Computed values

| Formula | Space group | Theory | Computed least direct gap [eV] |
|---|---|---|---|
| tetragonal Ba$_2$CeTa$_2$N$_6$ | I4/mmm | r²SCAN | 1.33 |